Computed values

Crystal; Symmetry; Functional; Remark; ΔEf [eV/atom]
Ta3MoAsP3; Amm2; DFT (r2SCAN); -; -0.83
Mo4CuAl3; P3m1; r²SCAN+SOC; -; 0.13
Pd2Ag2Zn; No. 139; hybrid DFT (HSE06); -; -0.40
ZrPtZnIn; No. 216; DFT (PBEsol); -; -0.58
TaNb5As2P4; No. 44; r²SCAN+SOC; -; -0.98
SnCd2Hg2Se5; No. 119; PET-OMat-S (machine-learned potential); -; -0.36
Sn2ScSbS5; R3m; hybrid DFT (HSE06); doubtful: it includes the strain energy of another functional's geometry; -0.76
LiSbSe2; No. 166; DFT (PBEsol); -; -0.64